Simulation summary

At the r2SCAN ΔSCF level, a Ga atom (neighbours O at 1.80, 1.84, 1.85 and 1.94 Å; nearest metal Ga at 2.96 Å; 2.4 Å from the defect) at interstitial H (charge +1; as a hydroxyl; nearest metals Ga at 2.3 Å, Ga at 2.4 Å, Ga at 2.4 Å, Ga at 2.5 Å and Ga at 2.9 Å) in am-Ga₂O₃ (remark: not checked against measurements; a learned potential made the glass; without the cell's charged background, about 0.2 eV higher per unit of positive charge) shows a Ga 2p binding energy relative to the average for gallium in the defect-free film of 0.02 eV.